r²SCAN+rVV10 predicts that the orthorhombic NiSi(001)/cubic Mg3P2(110) interface has a shortest distance across the interface of 2.27 Å and a potential step due to the interface dipole of 0.887 eV.